First-principles data

## La3Cu4Ge4 in Immm, No. 71, (121)-oriented surface
r2SCAN results
adsorption energy of H by r2SCAN: -0.63 eV